compound & space group & theory & B_0 [GPa] \\
\hline
orthorhombic ZnCdBeSe3 & Imm2, orthorhombic & PET-OMAD-S (machine-learned potential) & 62 \\
cubic AlFeNbMg & F-43m, cubic & DFT (r2SCAN) & 151 \\